At the HSE06 level, the (V_Ga–Zn_Ga) defect complex in GaP (in the lowest form on its migration path) (remark: the pair may not be bound; a rival form or path lies close; not checked against measurements) shows a relaxation volume (charge -4, Fermi level at the valence band top) of -10.0 Å³ and a relaxation volume (charge -4, Fermi level at the conduction band bottom) of 2.9 Å³.

At the r2SCAN level, the Pd_i defect in GaAs (in the lowest form on its migration path) (remark: a rival form or path lies close; this method missed its lab check) shows a relaxation volume (charge 0) of 15.3 Å³.